Computed values

## SiO2 (amorphous, OH surface density 4.1/nm²), etch step (*O)SiCl3 + Cl2(g) → *OCl + SiCl4(g) (Cl2 breaking the last Si-O back bond; once the site has reacted with 2 HCl), at the Si that starts bonded to O at 1.61, Cl at 2.01, Cl at 2.03 and Cl at 2.04 Å, whose 1.61 Å bond breaks, 1.45 nm² cell
HSE06-D3(BJ)//r2SCAN+rVV10 results
remark: not checked against measurements; one patch of a glass that a learned potential made; one site of one small amorphous model; the surface is metastable, as it has a lower form
adsorption energy before reaction (negative if bound): -0.25 eV
reaction energy (from the separated reactants to the separated products): 1.50 eV
reaction energy (from the separated reactants to the separated products, at the best site found): 1.39 eV
reaction energy (from the separated reactants to the adsorbed products, before desorption): 1.07 eV
desorption energy of the gaseous product: 0.43 eV

## intermediate in the gas-phase protonolysis reaction IrF6 + PH3 → Ir(PH2)F5 + HF, quartet, whose only reacting bonds are the old Ir-F and the new H-F
ωB97X-D3(BJ) results
entropy at 298 K and 1 bar relative to the separated reactants: -81.4 J/(mol K)
total Hirshfeld charge on the first reactant's atoms: -0.36 e
net spin population on the first reactant's atoms: 2.00

## α-quartz GeO2 (space group P3121), Ti on Ge's site, net spin 1 μB at charge +1 and 0 μB at charge 0
DFT-HSE06 results
remark: the same atoms are lower as another defect; such barriers missed their lab check, and real ones can be far lower
classical capture barrier from the configuration-coordinate curves (electron capture at charge +1): 2.41 eV

## reaction Ru(dmbd)* → Ru(CH3C(CH)C(CH2)CH3)* + H* on Ru/Si-terminated CsCl-type RuSi(110) precovered with 14.4 Si per nm², 0.97 nm² cell, dmbd: 2,3-dimethylbutadiene
rev-vdW-DF2 results
remark: this method missed its lab check on clean surfaces' barriers; the barrier may be too high, as the path starts above the reactants' lowest state; the surface itself rearranges; the layer rearranges into a higher form than its reference, and a lower one may exist; the barrier may be too low, as DFT didn't follow the whole path; it binds differently on the clean surface
energy of the transition state less that on the clean surface, both relative to the gas: -0.35 eV

## Al7BN8 (space group Cm), Si on N's site, an ordered alloy, on the 2a site with 1 B + 3 Al neighbours at a mean 1.83 Å
DFT-r2SCAN results
distance from the Si atom to its nearest neighbour, N (charge +5): 1.78 Å
displacement of the Si atom from the lattice site (charge +5): 1.56 Å
distance from the Si atom to its nearest neighbour, N (charge +4): 1.80 Å
displacement of the Si atom from the lattice site (charge +4): 1.41 Å
distance from the Si atom to its nearest neighbour, N (charge +3): 1.86 Å
displacement of the Si atom from the lattice site (charge +3): 1.30 Å

## AlSe/ZrS2 bilayer with AlSe in the GaSe structure on top, antiparallel, AbC BaaB stacking, sites lettered from the bottom, anions in capitals, strained to a common lattice
optB86b-vdW results
remark: not checked against measurements
valence band maximum relative to the vacuum above: -6.018 eV
conduction band minimum relative to the vacuum above: -5.369 eV

## clean Pt(111) surface, N atom (bonded to 3 H, and to Pt of the surface) of intact adsorbed NH3, coverage 0.94 per nm²
r2SCAN on r2SCAN+rVV10 geometries results
Bader charge of N (ground state): -1.14 e
Bader charge of N (with the core hole, counting its charge): -1.29 e
adsorbate's gain of Bader electrons with the core hole (which overstates the charge transfer): 0.48

## cubic Y2O3 (space group Ia-3), F on O's site next to Hf on Y's site, charge -1, spin 1/2, on the Y site with 6 O at a mean 2.28 Å, about C1 symmetry, nucleus: Y with 6 O at 2.23 to 2.36 Å, 3.76 Å from the atom with the most spin
r2SCAN on HSE06 geometries results
remark: hardly checked against measurements for such a metal; the orbital term is left out, and may be large; the isotropic part lacks core polarization
isotropic ⁸⁹Y hyperfine coupling a: -14.8 MHz
axial ⁸⁹Y hyperfine coupling b (A∥ = a + 2b): -2.64 MHz

## aqueous hydrolysis of the Si–O bond in the Ga silicate model cluster SiF3-OGa(OH)2(H2O) with the assistance of H3PO4, 3 further explicit waters, etchant at 1 mol/L, associative path
PBE0-D3(BJ)/SMD//B3LYP-D4 results
remark: this method missed its lab check; the vibrations don't confirm a saddle; the metal has fewer neighbors than in many solids, so may react far more easily than its film; the metal may hold too few waters; forms with a further bridge, which can be much lower, were left out
Gibbs energy barrier at 25 °C (largest rise from the reactants or any minimum reached first, even off the path): 44.6 kJ/mol
log10 of the Eyring rate per bond in s⁻¹ (25 °C, 1 mol/L of etchant): 5.0

## cubic gallium antimonide (GaSb) (space group F-43m, cubic), in compression along [111], other stresses relaxed
DFT-r2SCAN results
transverse strain (along [1-10], at 0.8% compressive strain): 0.1 %
transverse strain (along [1-10], at 2% compressive strain): 0.4 %
transverse strain (along [1-10], at 4% compressive strain): 0.8 %
transverse strain (along [1-10], at 6% compressive strain): 1.3 %
transverse strain (along [1-10], at 8% compressive strain): 1.9 %
transverse strain (along [1-10], at 10% compressive strain): 2.5 %

## zincblende GeSi, Ga-vacancy pair (Ga(Si)–Va(Ge)), an ordered alloy, net spin 1 μB at charge 0 and 2 μB at charge -1
DD-r2SCAN results
remark: the same atoms are lower as another defect; the spin is unsure; the carrier changes its orbital on the way; such barriers missed their lab check, and real ones can be far lower
classical capture barrier from the configuration-coordinate curves (electron capture at charge 0): 0.54 eV
Marcus capture barrier (electron capture at charge 0): 0.60 eV
Marcus capture barrier (hole capture at charge -1): 0.13 eV

## gaseous NbF5(PH3), name: pentafluoro(phosphine)niobium
binary-encounter-Bethe (BEB) theory on G0W0 levels//ωB97X-D3(BJ) results
remark: not checked against measurements
total electron-impact ionization cross section at 200 eV: 12.4 Å²
total electron-impact ionization cross section at 500 eV: 7.96 Å²
total electron-impact ionization cross section at 1000 eV: 5.01 Å²

## V2AlC (space group P63/mmc), MAX-phase structure, in shear on (0001) along [2-1-10], other stresses relaxed
DFT-r2SCAN results
strain normal to the plane (at 15.8% shear strain): 2.5 %
strain normal to the plane (at 17.5% shear strain): 2.9 %

## cubic carbon (C) (space group Fd-3m, cubic), Al-Si pair (Al(C)–Si(C)), in its lowest form at each charge
DFT-HSE06 results
remark: the pair may not be bound
transition level above valence band (0/-1): 3.12 eV
pressure coefficient of the transition level's height above the valence band (0/-1): 10 meV/GPa
pressure coefficient of the transition level's depth below the conduction band (0/-1): -5 meV/GPa

## hexagonal tantalum disilicide (TaSi2) (space group P6_222, hexagonal), Cr impurity, rich limits set by the pure elements or spontaneous vacancies, ignoring other compounds
RPBE on r2SCAN geometries results
remark: not checked against measurements; this route is in doubt
equilibrium activation energy of diffusion as an interstitial, from its most stable site (Ta-rich): 3.74 eV
equilibrium activation energy of diffusion as an interstitial, from its most stable site (Si-rich): 4.91 eV

## amorphous In-Ga oxide (In:Ga = 3:1), Ga atom (bonded to 5 O at 1.87 to 2.02 Å), defect-free, quenched sample 6
LAK on r2SCAN geometries results
remark: such values missed their lab check; a learned potential made the glass
quadrupole coupling C_Q of ⁷¹Ga: -14.3 MHz

## reaction Ni(Me-amd)* → Ni(CH3NC(CH3)NCH2)* + H* on Al-terminated Ni2Al3(10-11), Me-amd: N,N'-dimethylacetamidinate
r2SCAN+rVV10//rev-vdW-DF2 results
remark: the same calculation in rev-vdW-DF2 missed its lab check; the barrier may be too low, as DFT didn't follow the whole path
activation barrier from the adsorbed reactant: 0.59 eV

## 2H-MoS2 (P63/mmc) with 6.25% of the S atoms replaced by O (2.3×10²¹ cm⁻³), bulk layered crystal, periodic array of neutral dopants, at the undoped r2SCAN+rVV10 lattice, no spin-orbit coupling
r2SCAN on r2SCAN+rVV10 geometries results
remark: not checked against measurements
shift on doping of the lowest level into which the conduction band edge splits: 0.047 eV
spectral weight of the lowest level into which the conduction band edge splits: 69 %
shift on doping of the second-lowest level into which the conduction band edge splits: 0.188 eV
spectral weight of the second-lowest level into which the conduction band edge splits: 24 %

## N vacancy near the pseudomorphic Al0.5Ga0.5N/GaN(0001) interface, 0.9 Å into the GaN from interface 2, the N face, (000-1), of GaN against Al0.5Ga0.5N, at a site bonded to 1 Al + 3 Ga
DFT-HSE06 results
remark: one site in one model; shallow levels aren't counted
stable charge with the Fermi level at the VBM of GaN: 3 e
stable charge with the Fermi level at the CBM of GaN: 0.00 e

## clean (001) face of TiSi2 in the C54 structure, C atom (bonded to 3 H and N; one of 8 alike) of intact adsorbed Ta(NMe2)5, coverage 0.64 per nm²
r2SCAN ΔSCF on r2SCAN+rVV10 geometries results
remark: its lab check passed, but had no case like this; the thin slab distorts; the surface is metastable, as it has a lower form; at best metastable, as a reacted form is lower; the hole is probably overscreened in this small cell
core-level C 1s binding energy (from the Fermi level, calibrated to one measured line): 285.84 eV

## a 6-atom Nb cluster on hydroxylated monoclinic HfO2(-111), with 2.3 terminal OH and 2.3 bridging OH per nm², lowest form found, unreacted with the surface
r2SCAN+rVV10 results
remark: this method missed its lab check; rests on an intact structure that is metastable against reacting with the surface; the program warned about an electronic state
binding energy per atom against isolated adatoms (positive if bound): 1.87 eV
energy to detach one atom as an isolated adatom: 2.21 eV
energy per atom relative to the bulk metal: 2.10 eV
binding energy per atom against free atoms (positive if bound): 4.66 eV
energy to split into adsorbed clusters of 4 and 2 atoms: 2.74 eV
energy to split into adsorbed clusters of 3 and 3 atoms: 3.63 eV

## H3PO4-promoted aqueous-phase hydrolysis of the Si-N linkage in the SiF3-NHBH2 cluster representing SiBN, 3 further explicit waters, etchant at 1 mol/L, associative path
r2SCAN-D4/SMD//B3LYP-D4 results
remark: this method missed its lab check
Gibbs energy of the reactant complex relative to the separated reactants (25 °C): 21.9 kJ/mol
Gibbs energy of the first intermediate relative to the separated reactants (adduct, 25 °C): 12.7 kJ/mol
Gibbs energy of the second transition state relative to the separated reactants (H transfer, 25 °C): 10.8 kJ/mol
Gibbs energy of the second intermediate relative to the separated reactants (adduct, 25 °C): 6.0 kJ/mol
Gibbs energy of the third transition state relative to the separated reactants (H transfer, 25 °C): 52.2 kJ/mol
Gibbs energy of the third intermediate relative to the separated reactants (adduct, 25 °C): 22.1 kJ/mol

## gaseous Si(OMe)4, name: tetramethoxysilane
binary-encounter-Bethe (BEB) theory on G0W0 levels//ωB97X-D3(BJ) results
remark: this method missed its lab check
peak total electron-impact ionization cross section: 21.5 Å²

## the second transition state in the aqueous cleavage of the Sn-O bond of Sn(CH3)(OH)2-OSn(OH)2CH3 (a cluster model of a tin-oxo resist) by HO2⁻ (keeping its O-O bond), 3 further explicit waters, etchant at 1 mol/L, a path on which the metal first binds the new group; at this point: Sn-O breaks
B3LYP-D4/C-PCM results
Sn-O distance (bond to the leaving group): 2.880 Å
magnitude of the imaginary frequency: 54 cm-1

## CoCl2(10-14) with one added CoCl2 unit, reaction Co(N2H4)2* + 2 Cl* → CoCl2(N2H4)2(g) at the added Co atom (originally bonded to 4 Cl), 1.49 nm² cell
r2SCAN+rVV10 results
remark: not checked against measurements; another spin state is close in energy
desorption energy of the etch product: 2.47 eV

## LaF3(0001) surface, ligand transfer F* + BF2Cl → Cl* + BF3, which hands Cl to a top La atom (originally bonded to 9 F), 1.33 nm² cell
r2SCAN+rVV10 results
remark: this method missed its lab check on barriers; a higher saddle may lie on the way; a lower path may exist
activation barrier (from the adsorbed state): 0.33 eV
transition-state energy (relative to the separated reactants): -1.05 eV
reverse barrier (from the adsorbed products): 0.22 eV

## cubic magnesium oxide (MgO) (space group Fm-3m, cubic), B-Li pair (B(Mg)–Li(Mg)), charge -1, spin 1/2, about Cs symmetry, nucleus: Mg with 6 O at 2.04 to 2.14 Å and 1 B at 2.51 Å, 2.51 Å from the atom with the most spin, mean of 2 alike
r2SCAN on HSE06 geometries results
quadrupole coupling eQVzz/h of ²⁵Mg: -1.60 MHz
net spin on the atom (in its Voronoi cell): 0.006 electrons

## fluorinated rutile SnO2(110), with 9.3 F per nm², reaction Sn(HCOO)3* + F* → Sn vacancy + SnF(HCOO)3(g) at a top Sn atom (originally bonded to 5 O and 1 F), 1.29 nm² cell
RPBE//r2SCAN+rVV10 results
remark: not checked against measurements; a state may be metastable; sensitive to the slab's thickness
desorption energy of the etch product: 0.50 eV

## SiO2/Al0.25Ga0.75N (polar faces), N dangling bond (backed by two Al and one Ga) with O in place of the N (charge 0; 1.0 Å into the Al0.25Ga0.75N from the interface at the N face (000-1) of Al0.25Ga0.75N; nearest its centre are O at 0.0 Å, Al at 1.8 Å and Al at 1.8 Å) in a stack
PBEsol on HSE06 geometries results
remark: atoms' shifts narrowly missed their lab check; one small model of the interface
initial-state O 1s binding-energy shift caused by the defect (one atom 3.0 Å from the defect's centre, the higher in value of 2 sorts there): -0.04 eV
initial-state N 1s binding-energy shift caused by the defect (mean over 3 atoms 3.1 Å from the defect's centre): 0.02 eV
initial-state N 1s binding-energy shift caused by the defect (one atom 3.2 Å from the defect's centre, the lower in value of 2 sorts there): 0.02 eV
initial-state N 1s binding-energy shift caused by the defect (one atom 3.2 Å from the defect's centre, the higher in value of 2 sorts there): 0.13 eV
initial-state N 1s binding-energy shift caused by the defect (one atom 3.3 Å from the defect's centre): 0.14 eV
initial-state O 1s binding-energy shift caused by the defect (one atom 3.5 Å from the defect's centre): -0.03 eV

## ZrO2 (Pca2₁), (101) film at 0% biaxial strain, uniform polarization reversal with oxygen crossing the cation planes, through Pbcm
r2SCAN+rVV10 results
volume per cation site (at the transition state): 33.36 Å³
computed band gap (at the transition state): 4.5 eV

## Y–O bond cleavage in YCl2(H2O)-OY(OH)2(H2O) (a cluster model of Y2O3) by OH⁻ in aqueous solution, 3 further explicit waters, etchant at 1 mol/L, hydrolysis
LC-ωPBE-D3(BJ)/SMD//B3LYP-D4 results
remark: this method missed its lab check; includes the metal's uptake of water; the metal may hold too few waters; forms with a further bridge, which can be much lower, were left out
Gibbs energy of the reactant complex relative to the separated reactants (25 °C): -106.3 kJ/mol
Gibbs energy of the transition state relative to the separated reactants (Y-O breaks, 25 °C): -55.7 kJ/mol
Gibbs energy of the product complex relative to the separated reactants (25 °C): -81.6 kJ/mol

## amorphous Ga2O3, O atom (bonded to 3 Ga; 2.65 Å from the defect) at an O vacancy holding two H (charge +2; as one H on metal and a hydroxyl; the missing O was bonded to 3 Ga; nearest metals Ga at 1.8 Å, Ga at 1.9 Å, Ga at 2.3 Å, Ga at 3.0 Å and Ga at 3.7 Å)
HSE06 on r2SCAN geometries results
remark: such values missed their lab check; a learned potential made the glass
quadrupole coupling C_Q of ¹⁷O: 7.06 MHz